Q: What does GGA-PBEsol give for neutral V$_\text{C}$ (site 1 of 3) in trigonal C$_{6}$Ta$_{5}$Zr (P$\bar{3}$m1) (48-site supercell)?
A: The density of states within about 0.4 eV of the Fermi energy is 0.296 states/eV per atom.

Q: What does GGA-PBE give for monoclinic Ni$_{3}$Pd$_{2}$(100) (C2/m) (d$_{slab}$ = 11.2 Å)?
A: The calculated band gap is 0.00 eV.